gaseous [Mo(OH)4]2
functional: r2SCAN-D4//PBE0-D3(BJ)
remark: a ground state's spin is unsure
energy of the broken-symmetry singlet relative to the quintet: -0.9 kJ/mol

gaseous [Mo(OiPr)4]2
functional: ωB97M-V//PBE0-D3(BJ)
remark: a ground state's spin is unsure
energy of the broken-symmetry singlet relative to the quintet: 13.7 kJ/mol

gaseous [Mo(OEt)4]2
functional: r2SCAN-D4//PBE0-D3(BJ)
remark: a ground state's spin is unsure
energy of the broken-symmetry singlet relative to the quintet: -53.2 kJ/mol